an In contact on 3C-SiC (110) was studied in r2SCAN with HSE06 band edges (remark: this method failed its lab check), where its Schottky barrier Φ_n equals 0.70 eV and its Schottky barrier Φ_p equals 1.53 eV. Experimentally, In on SiC (6H) has a Schottky barrier for electrons of 0.84 eV (300 K, n-type, I-V).